When a surface Co atom (bonded to 7 Si, and to I of the adsorbate; 0.4 Å below the adsorbate-free surface's top heavy atom) beside intact adsorbed SiH2I2 on CoSi2(111) (bare, Si-Co-Si termination) (surface coverage 0.91 nm⁻²) is calculated with r²SCAN on r²SCAN+rVV10 geometries (remark: at best metastable, as a reacted form is lower), the initial-state Bader charge of Co (no core hole) is -0.75 e and the atoms-in-molecules (AIM) charge on Co with the core vacancy present and its charge counted is -0.51 e.